Computed values

formula	space group	functional	result
Ca₂MgCd₃	P6₃/mmc	r2SCAN meta-GGA	magnetic moment 0.00 μB per atom
NaCl-type TbAs	-	PBEsol, quasi-harmonic to first order	mean linear thermal expansion at 300 K by PBEsol 9.7 10⁻⁶/K; mean linear thermal expansion from 300 to 1000 K by PBEsol 10.0 10⁻⁶/K; mean Grüneisen parameter at 300 K by PBEsol 1.44; thermal pressure coefficient at 300 K by PBEsol 2.40 MPa/K